Computed values

stannite CZTSe
functional: r2SCAN with HSE06 band edges
p-type limit of EF − EV: 0.06 eV
n-type Fermi-level limit below the conduction band edge: 0.04 eV

ScSb3Te6 (R-3m)
functional: r2SCAN+rVV10 with HSE06 band edges
p-type limit of EF − EV: -0.12 eV
n-type Fermi-level limit below the conduction band edge: 0.34 eV

MgHgCd2S4 (I-42m)
functional: r2SCAN+rVV10 with HSE06 band edges
p-type limit of EF − EV: 0.24 eV
n-type Fermi-level limit below the conduction band edge: -0.19 eV

Cu3PSe4 (copper selenophosphate) (I-42m)
functional: r2SCAN with HSE06 band edges
p-type limit of EF − EV: -1.01 eV
n-type Fermi-level limit below the conduction band edge: 0.50 eV